According to r2SCAN+SOC, the (101) surface of Ti5In4Al in P4/mmm (5.8 Å film) has a density of electronic states g(E) within roughly 0.2 eV on either side of the Fermi level of 1.460 states/eV per atom.

At the r2SCAN level, the (11-20) face of InMg2N in P63/mmc (8.0 Å film) (remark: doubtful) shows a density of electronic states g(E) within roughly 0.2 eV on either side of the Fermi level of 0.255 states/eV per atom.

At the mTASK level, the (10-10) face of Ga3Pt2Sc3 in P-62m (12.2 Å film) (remark: doubtful) shows a work function of 2.85 eV.

At the r2SCAN+D3(BJ)-ATM+SOC level, the (1 1 0) face of AgAuMg2 in Fm-3m (13.9 Å film) shows a density of electronic states g(E) within roughly 0.2 eV on either side of the Fermi level of 0.309 states/eV per atom.

According to N12, the (10-10) face of Ga2Pt2ScSr in P-3m1 (11.4 Å film) has a work function of 3.80 eV.

According to PBEsol+DMFT, IrCrTi2 in P4/mmm has a largest long-lived d-shell local moment in the paramagnetic state of 0.641 μ_B and a largest instantaneous d-shell magnetic moment of 2.094 μ_B.

According to MACE-MPA-0 (machine-learned potential), a neutral O interstitial in Cu2In in Cmcm (36-atom cell, Cu-rich) has a defect formation energy of -1.26 eV.

According to HSE06, the (0 1 0) face of FeMnGe in Pmmn (9.4 Å film) has a work function of 4.44 eV.

At the r2SCAN+rVV10 level, Pb substituting for Ir in Sr4IrO6 in R-3c (1 in 4) shows a total spin moment per cell of 3 μ_B and a maximum local spin moment of 0.646 μ_B.

According to WC, the neutral point defect V_Ni in RbNiBr3 (rubidium nickel tribromide) in P63/mmc (30-atom cell, from the pure elements) (remark: not the ground state; doubtful: it includes the strain energy of another functional's geometry) has a defect formation energy of 1.22 eV.

According to HSE06, InGa3ScAlN6 in R3 (remark: doubtful: it includes the strain energy of another functional's geometry) has an InGa3Al2N6–InGa3Sc2N6 mixing energy (R3 endmembers as reference) of -1.120 meV atom⁻¹.

According to LDA, a (10-10) film of CsBr (cesium bromide) (about 13 Å thick, with Rb for the outermost Cs) has a CBM depth below vacuum of 1.17 eV.

According to r2SCAN, AlCuCa in I4/mmm has a cell length a of 4.344 angstrom and a c of 13.74 angstrom.

According to HSE06, the (1 0 0) face of Al2NiNb in I-4m2 (3.8 Å film) has a calculated band gap Eg of 0.00 eV.

According to r2SCAN, the point defect Sn_Ti in InTiSc2O in P4/mmm (1 in 6) (remark: doubtful: two programs disagree under PBEsol) has a density of electronic states g(E) within roughly 0.4 eV on either side of the Fermi level of 0.649 states/eV per atom and a maximum local spin moment of 1.288 μ_B.

According to PET-OMat-S (machine-learned potential), the point defect Zn_Ga in GaAuNi2 in P4/mmm (1 in 8) has a substitution energy E_sub of 0.31 eV.

At the PBEsol level, Hf2IrAl3 in P63/mmc shows a density of electronic states g(E) within roughly 0.4 eV on either side of the Fermi level of 0.822 states/eV per atom.

At the r2SCAN level, the point defect Sc_Y (next to 12 Cu, 1 Ga and 3 Y) in GaCu8Y3 in Cm (1 in 9) shows a density of electronic states g(E) within roughly 0.4 eV on either side of the Fermi level of 0.517 states/eV per atom.

At the PBEsol level, the point defect Fe_In in cubic indium(III) phosphide in F-43m (1 in 16) shows a substitution energy E_sub of 1.55 eV.

According to r2SCAN, Co substituting for Ru in Zr2RuPd in P4/mmm (1 in 8) has a cell length a of 3.253 angstrom, a c of 6.777 angstrom, a ⟨d⟩ from the doped site to its 8 NNs of 2.826 angstrom and an atomic volume change ΔΩ/Ω0 of -0.073 %.

According to PBEsol, AmCl3 (americium(III) chloride) in P63/m has a maximum local spin moment of 5.793 μ_B.

According to r2SCAN, CdAg2GeSeTe3 in Ama2 has an atomic volume of 30.8 A^3/atom.

At the HSE06 level, the point defect Mn_Fe in FeK2C4O4 in Fddd (1 in 4) shows a calculated largest Eg near the Fermi energy of 2.884 eV, a calculated HOMO-LUMO gap of 1.239 eV, a total spin moment per cell of 1 μ_B and a maximum local spin moment of 0.045 μ_B.

According to BEEF-vdW, the (1 0 0) face of Ni3Pt2Fe2 in C2/m (8.1 Å film) (remark: doubtful: it includes the strain energy of another functional's geometry) has a specific surface energy of 2.17 J/m2.